Simulation summary

| crystal | symmetry | method | result |
|---|---|---|---|
| FeCu2Pt | P4/mmm | PBEsol | DOS within ~0.4 eV of EF 0.883 states/eV per atom; spin polarization near the Fermi level -69.57 %; highest Γ-point phonon frequency of the simulation cell 260.8 1/cm; max. atomic spin moment ms 2.984 μB |
| WMoGe4 | P4/mmm | HISS | DOS within ~0.4 eV of EF 0.102 states/eV per atom |